Calculated properties

Crystal & Space group & Case & Theory & Remark & Result \\
\hline
gas-phase dissociative electron attachment e⁻ + SnCpMe3 → SnCpMe2 + CH3⁻ & - & - & B2GP-PLYP-D3(BJ)//ωB97X-D3(BJ) & not checked against measurements & 0 K thermochemical limit for the reaction 2.91 eV \\
Si & - & interstitial C complexed with substitutional Al, charge -1, atom: C with 3 Si at 1.76 to 1.80 Å, part of the defect & PBEsol ΔSCF on r2SCAN geometries & such values missed their lab check; one k-point can split like atoms by about 0.3 eV & C 1s core-level shift with respect to C_Si in the 0 charge state -2.65 eV \\
pristine RuAl(110) & - & O atom (in C3H9OSi; bonded to Si, and to 2 Al and Ru of the surface) of reacted SiMe3(OMe) (split into C3H9OSi (on Al and Ru) and CH3 (on Al and Ru)), coverage 1.00 × 10¹⁴ cm⁻² & r2SCAN on r2SCAN+rVV10 geometries & other products may be lower & initial-state Bader charge of O (no core hole) -1.64 e; net Bader charge of the core-ionized oxygen atom, core-hole charge included -1.03 e; adsorbate Bader electron gain in the core-hole state (overstates charge transfer) 0.37 \\
vacancy-compensated Be-doped Pca2₁ HfO$_2$, Be on 3.12% of cation sites and vacancies on 1.56% of O sites & - & stress-free, Hf$_{31}$BeO$_{63}$ SQS supercell, one configuration & DFT-PBEsol & not checked against measurements & cell length a 5.229 Å; cell length b 5.033 Å; lattice constant c 5.032 Å \\
amorphous ternary oxide containing gallium and zinc in a mole ratio of 1 to 1 & - & Zn atom (neighbours O at 1.88, 1.89 and 1.96 Å; nearest metal Ga at 2.89 Å; 3.06 Å from the defect) at an O vacancy (charge +2; the missing O was bonded to 2 Ga and 2 Zn; nearest metals Ga at 2.5 Å, Zn at 2.6 Å, Zn at 3.0 Å, Ga at 3.1 Å and Zn at 3.1 Å) & DFT (r2SCAN) & such values missed their lab check; a learned potential made the glass & ⁶⁷Zn quadrupolar coupling constant C_Q 49.2 MHz; electric field gradient asymmetry parameter 0.48 \\
amorphous Al$_2$O$_3$ with 7.2 OH/nm² & - & reaction OH* + BuNH2 → C4H10N* + H2O (BuNH2 = butylamine), 10 Pa gas pressure, 1.11 nm² cell & transition-state theory on rev-vdW-DF2//r2SCAN+rVV10 & this method missed its lab check on sticking probabilities; one patch of a glass that a learned potential made; the slab has a lower form & log10(net TOF / s⁻¹) at 150 °C, without competing reactions -5.6; log10(net TOF / s⁻¹) at 250 °C, without competing reactions -2.1; log10(net TOF / s⁻¹) at 350 °C, without competing reactions -1.6; log10(net TOF / s⁻¹) at 450 °C, without competing reactions -1.5 \\
dissociation of gaseous GaCl$_3$(NH$_3$) into GaCl$_3$ and NH$_3$ & - & - & ωB97M-V//ωB97X-D3(BJ) & not checked against measurements & bond dissociation energy at 0 K 1.29 eV \\
unsupported (010) thin film of polar orthorhombic HfO$_2$ (space group Pmn21) with a thickness of 6 metal-atom layers & - & orientation given in the axes of a 3.4 × 5.1 × 3.8 Å cell, both faces clean & r2SCAN on r2SCAN+rVV10 geometries & not checked against measurements & specific surface energy (mean of both faces) 1.04 J/m2; excess energy over the monoclinic bulk crystal (space group P21/c) 404.3 meV per cation; total energy of the corresponding bulk phase relative to the bulk m-phase (P21/c) 125.0 meV per cation; abs(E$_{vac}$(top face) − E$_{vac}$(bottom face)) 0.00 eV \\
melt-quenched amorphous InGaZnO$_4$ (quench rate 3 K/ps) & - & O atom (bonded to 1 In and 2 Ga; to 1 In, 2 Ga and 1 Zn without the defect; 3.01 Å from the defect) at an O vacancy (charge 0; the missing O was bonded to 1 In, 1 Ga and 2 Zn; nearest metals In at 1.5 Å, Ga at 1.8 Å, Zn at 2.2 Å, Zn at 2.7 Å and Ga at 3.5 Å) & LAK on r2SCAN geometries & such values missed their lab check; a learned potential made the glass; includes a lasting rearrangement of the glass & ¹⁷O quadrupolar coupling constant C_Q -3.21 MHz \\
oxygen vacancy in amorphous In–Ga–Zn–O (In:Ga:Zn = 1:1:4) & - & 156-atom cell, configuration 1 & hybrid DFT (HSE06) & a learned potential made the glass; not checked against measurements & long-range migration barrier from the lowest-energy site, charge state +2 1.67 eV \\
bare Ru(0001) surface & - & reaction C5H7O2* + NH3 → Hacac + NH2* at a full inhibitor layer of acetylacetone (enol) (bound by Hacac → C5H7O2* + ½ H2; 2.5 per nm²), 10 Pa gas pressure, 1.57 nm² cell & transition-state theory on r2SCAN+rVV10 & this method missed its lab check on layers' densities and losses; a higher saddle may lie on the way & Arrhenius activation energy E$_a$ with the adsorbed state as initial state, T = 250 °C 1.36 eV; log10(ν / s⁻¹) of the reaction out of the adsorbed state at 250 °C 13.7; log k (base 10, k in s⁻¹) for the surface reaction from the adsorbed state at 250 °C 0.6; log10 of the backward rate constant (s⁻¹) at 250 °C 6.4; lg of the reactive collision probability at the surface at 250 °C -9.8 \\
gaseous BClI & - & name: chloroiodoboron & binary-encounter-Bethe (BEB) theory on Hartree-Fock orbitals with an ωB97M-V threshold & not checked against measurements & peak electron-impact TICS 10.0 Å²; peak position of the electron-impact ionization cross section 60 eV \\
wurtzite-type Al$_{0.67}$Sc$_{0.33}$N containing 2.08 at.% substitutional phosphorus on an anion basis & - & unstressed single-domain crystal, disorder represented by a single Al$_{32}$Sc$_{16}$PN$_{47}$ quasirandom cell & DFT (LDA) & not checked against measurements & 33 component of the piezoelectric stress tensor e 2.75 C m⁻²; 31 component of the piezoelectric stress tensor e -0.77 C m⁻²; 15 component of the piezoelectric stress tensor e -0.25 C m⁻²; thin-film piezoelectric stress constant e31,f (clamped) -2.68 C m⁻² \\
clean Si(001)-2×1 & - & reaction BH3(g) → BH2* + H* (dissociative adsorption; BH2 goes to the Ge atom and H to the Si atom) at the two atoms of one dimer (bare Si and bare Ge), 2.36 nm² cell & r2SCAN+rVV10 & not checked against measurements & adsorption energy before reaction (negative if bound) -1.85 eV \\
gas-phase reaction Sc(hmds)3 → Sc(hmds)2 + hmds & - & hmds: bis(trimethylsilyl)amido & a collision-limit estimate on PBE0-D3(BJ) & not checked against measurements & log10 of the upper-bound first-order rate constant (s⁻¹) in the high-pressure limit at 200 °C -28.4; log10 of the upper-bound first-order rate constant (s⁻¹) in the high-pressure limit at 300 °C -19.5; log10 of the upper-bound first-order rate constant (s⁻¹) in the high-pressure limit at 400 °C -13.2 \\
GaN & - & Fe-for-Ga substitution, q = +1, S = 4/2, n$_{def}$ = 1×10²⁰ cm⁻³, without phonon–carrier scattering, orientational average & HSE06 (partly with r2SCAN force constants) + T-matrix and Boltzmann transport & the same calculation in r2SCAN missed its lab check on dopants that give free carriers; the defect's scattering is probably a little low; leaves out scattering by the defect's spin or reorientation; from a small supercell, whose images affect the defect strongly & lattice thermal conductivity κ$_L$ at 300 K including only the force-constant perturbation of the defect 155 W/mK \\
cleavage of C$_2$H$_5$* into CH$_3$* and CH$_2$* on IrSi(011) terminated by Si (axis convention b < a < c) & - & - & optB88-vdW//rev-vdW-DF2 & the same calculation in rev-vdW-DF2 missed its lab check & transition-state energy relative to the adsorbed reactant 2.05 eV \\
Cu-for-Si substitution at the (112)[1-10] symmetric tilt grain boundary in MoSi$_2$ with the C11b structure & - & one segregated atom for every 0.82 nm² of boundary & DFT-PBEsol & not checked against measurements & energy change on moving the solute from a substitutional site in bulk MoSi$_2$ to the most stable segregation site -0.63 eV \\
gaseous SiF2 & - & name: silicon difluoride & PBE0-D3(BJ)//ωB97X-D3(BJ) & - & vertical IE 11.04 eV; adiabatic ionisation energy 10.61 eV \\
reaction Rh(C2H4)(acac)* → Rh(acac)* + C2H4* on Rh(111) & - & acac: acetylacetonate & rev-vdW-DF2 & the saddle has no imaginary mode on a rigid slab & d(Rh–C) at the transition state for the bond being cleaved 2.89 Å; net adsorbate charge at the transition state from Bader analysis -0.08 e; zero-point vibrational energy correction to the forward reaction barrier -0.03 eV \\
free-standing h-BN monolayer with an Al adatom & - & - & rev-vdW-DF2 & not checked against measurements & binding energy of the free neutral atom to the sheet (positive if bound) 0.32 eV \\
electron-impact ion-pair formation from gas-phase ZnCl(OSiH$_3$) giving Zn(OSiH$_3$)⁺ and Cl⁻ & - & - & r2SCAN-D4//ωB97X-D3(BJ) & not checked against measurements & 0 K thermochemical limit for the reaction 9.73 eV \\
gaseous CF3COF⁺ & - & doublet, cation of: trifluoroacetyl fluoride & ωB97X-D3(BJ) & - & Hirshfeld q$_{min}$(F) 0.06 e; maximum F partial atomic charge (Hirshfeld) 0.11 e; Hirshfeld charge on each C atom 0.35 e; Hirshfeld charge q(O) 0.02 e; minimum stockholder (Hirshfeld) spin population at an individual F atom 0.06; maximum Hirshfeld spin population on a single F atom 0.09 \\
MIM structure with a monoclinic HfO$_2$(010) dielectric and TiN(001) electrodes & - & Hf atom (bonded to 3 O at 1.92 to 2.04 Å and 1 N at 1.95 Å; bonded to the added N; 3.0 Å into the monoclinic HfO2(010) from the electrode's outer plane) at N on O's site (2.1 Å into the monoclinic HfO2(010) from the electrode's outer plane) in a stack & LAK ΔSCF on r2SCAN geometries & atoms' shifts narrowly missed their lab check; one small model of the interface; the stack has a lower, rebuilt form; includes a wider rearrangement of the stack; atoms move off their sites; without the defect, a final state screened by an electron from the metal, up to 1 eV under the poorly screened one; a final state screened by an electron from the metal, up to 1 eV under the poorly screened one; the frozen core made Hf's shifts 21% too large in test molecules & Hf 4f core-level shift relative to the same atom in the defect-free structure -0.46 eV \\
W$_2$N & I4$_1$/amd & - & TASK & not checked against measurements; the lattice has imaginary phonons at 295 K in one or more functionals & ρ₀λ product along a (constant mean free path approximation) 8.25 ×10⁻¹⁶ Ω m²; ρ₀λ product along c (constant mean free path approximation) 10.6 ×10⁻¹⁶ Ω m²; direction-averaged ρ₀λ product (constant mean free path approximation) 8.90 ×10⁻¹⁶ Ω m² \\
gas-phase reaction Ba(dmap)2 → Ba(dmap) + dmap & - & dmap: 1-dimethylamino-2-propoxo & PBE0-D3(BJ) & not checked against measurements & bond strength as the dissociation enthalpy at T = 298 K 406.1 kJ/mol; reaction entropy change at 298 K, 1 bar 217 J/(mol K) \\
amorphous ternary oxide containing gallium and zinc in a mole ratio of 5 to 1 & - & Zn atom (bonded to 4 O; 3.41 Å from the defect) at interstitial H (charge -1; as a hydroxyl; nearest metals Ga at 2.3 Å, Ga at 2.4 Å, Ga at 2.4 Å, Ga at 2.9 Å and Ga at 3.0 Å) & HSE06 on r2SCAN geometries & such values missed their lab check; a learned potential made the glass; metals trap two of the electrons, and in HSE06 such forms are almost never as stable as charge +1 & ⁶⁷Zn quadrupolar coupling constant C_Q -17.8 MHz \\
cubic Y$_2$O$_3$ & Ia-3 & vacant Y site, ground-state configuration in each charge state & DD-r2SCAN & the supercell may bias an open shell's anisotropy; not checked against measurements & (dE_f/dε_∥)_min over orientations, (001) biaxial strain, tension positive, q = 0 -91 meV/%; biaxial strain coefficient of the defect formation energy ((001) plane, tensile positive), highest value over all orientations, charge state 0 15 meV/%; strain derivative of the defect formation energy for uniaxial stress along [110] (tensile strain positive), charge state 0, minimum over defect orientations -75 meV/%; rate of change of the formation energy with uniaxial-stress tensile strain along [110], q = 0, highest value over orientations 88 meV/% \\
m-ZrO$_2$ & - & Te-for-O substitution, on O bonded to 3 Zr at 2.09 Å on average, magnetization 0 μB per cell at charge 0 and 1 μB per cell at charge -1 & DD-r2SCAN & - & acceptor ionization energy (0/-) 5.34 eV; (0/-) acceptor level below the conduction band 0.67 eV \\
gaseous ZnMeBr & - & - & PBE0-D3(BJ) & - & Zn-C bond distance, center to ligand 1.914 Å; Zn-Br bond distance, center to ligand 2.225 Å; intrinsic atomic orbital charge on the central Zn 1.20 e; Bader partial charge on the Zn centre 0.87 e \\
SiCl$_3$CH$_3$ on Ni/Si-terminated NiSi(111) & - & - & r2SCAN+rVV10//rev-vdW-DF2 & the same calculation in rev-vdW-DF2 missed its lab check & adsorption energy E$_{ads}$ (negative = bound) -0.47 eV; E$_{form}$ using CH$_4$, SiH$_4$, HCl and H$_2$ gases as references -2.96 eV \\
2H-MoSe$_2$ & - & interstitial P & DD-RSH-CAM & a lower state may be missing; this method missed its lab check on levels & emission FWHM at 300 K for electron capture in charge state 0 0.16 eV \\